formula & space group & system & functional & remark & substitution energy [eV] \\
\hline
PdAuAg6 & P-6m2 & Zn substituting for Au, 1 in 6 & vdW-DF3-opt1 & doubtful: it includes the strain energy of another functional's geometry & 0.0 \\
PdAu3Ag5Sn3 & P3m1 & Cu substituting for Pd, 1 in 4 & r2SCAN+SOC & doubtful: it includes the strain energy of another functional's geometry & 0.9 \\
Pb$_{3}$SnS$_{4}$ & #31 & Se$_\text{S}$ (site 2 of 3), 1 in every 16 substituted & vdW-DF-cx & doubtful: it includes the strain energy of another functional's geometry & 0.4 \\
cubic BZO & #221 & Ca$_\text{Ba}$, 1 in every 7 substituted & DFT-LDA & doubtful: it includes the strain energy of another functional's geometry & 1.0 \\
zinc-blende indium(III) arsenide & #216 & Hf$_\text{In}$, 1 in every 27 substituted & HSE & doubtful & 0.4 \\
CuAl2-type iron digermanide & - & Co$_\text{Ge}$, 1 in every 16 substituted & r²SCAN & - & 0.5 \\
Cu$_{2}$NiZnTe$_{4}$ & #121 & Li$_\text{Cu}$, 1 in every 8 substituted & GGA-PBEsol & - & -0.8 \\
Pt5NiP & P4/mmm & Fe substituting for Ni, 1 in 4 & r²SCAN & doubtful & -2.1 \\
Ga$_{5}$Al$_{3}$P$_{3}$As$_{5}$ & #156 & Si$_\text{Ga}$ (site 1 of 5), 1 in every 15 substituted & r2SCAN+D3(BJ) & - & 1.7 \\
CoNiSi$_{4}$ & #59 & Al$_\text{Co}$, 1 in every 4 substituted & SevenNet-l3i5 (machine-learned potential) & - & 2.8 \\
silver zinc phosphate & #82 & Sn$_\text{P}$, 1 in every 5 substituted & GGA-PBEsol & - & 5.6 \\
WNi$_{7}$ & #187 & Fe$_\text{Ni}$ (site 2 of 3), 1 in every 21 substituted & r²SCAN & doubtful: it includes the strain energy of another functional's geometry & 0.2 \\
Ti$_{2}$Nb$_{4}$N$_{3}$ & #8 & W$_\text{Nb}$ (site 3 of 3), 1 in every 12 substituted & PET-OMat-S (machine-learned potential) & - & 0.9 \\
PbSnS$_{2}$ & #166 & Al$_\text{Sn}$, 1 in every 7 substituted & optB88-vdW & - & -0.4 \\
La4MnOS6 & P63mc & N substituting for O, 1 in 4 & GGA-PBEsol & not the ground state & 4.5 \\
Y$_{4}$Zn$_{3}$Al & #47 & Ca$_\text{Y}$ (next to 2 Al and 6 Zn), 1 in every 16 substituted & HSE & - & 0.5 \\
Hf$_{2}$ZrSnSe$_{8}$ & #10 & Sb$_\text{Se}$ (site 3 of 4), 1 in every 16 substituted & r2SCAN+D3(BJ) & - & 1.9 \\
TiHf$_{2}$TaSe$_{8}$ & #10 & Bi$_\text{Hf}$ (site 1 of 2), 1 in every 4 substituted & optB88-vdW & doubtful: it includes the strain energy of another functional's geometry & 4.5 \\
AgAuGa2Se4 & I-4 & Cd substituting for Ga (site 1 of 2), 1 in 10 & DFT-LDA & doubtful: it includes the strain energy of another functional's geometry & 0.8 \\
Pb$_{5}$HgTe$_{6}$ & #12 & S$_\text{Te}$ (site 1 of 2), 1 in every 24 substituted & GAM & doubtful: it includes the strain energy of another functional's geometry & -0.3 \\
ZrNi$_{4}$In & #216 & Au$_\text{Ni}$, 1 in every 16 substituted & r²SCAN & - & 0.5 \\
Zr$_{2}$Pt$_{3}$Se$_{10}$ & #164 & Cl$_\text{Se}$ (site 4 of 5), 1 in every 30 substituted & r2SCAN+D3(BJ) & - & -0.7 \\
Y$_{2}$ZnSn & #2 & As$_\text{Sn}$, 1 in every 8 substituted & r²SCAN & - & -1.2 \\
SrAg$_{6}$Sn$_{2}$ & #123 & Cu$_\text{Ag}$ (14-fold site), 1 in every 24 substituted & GAM & doubtful: it includes the strain energy of another functional's geometry & 0.3 \\